{"compound": "Mg3ZnSe4", "space_group": "R-3m", "method": "DFT (PBEsol)", "bulk modulus [GPa]": 68}
{"compound": "YVOSe2", "space_group": "C2/m", "system": "2.5 GPa", "method": "PBEsol+SOC", "net moment [μB per atom]": 0.40}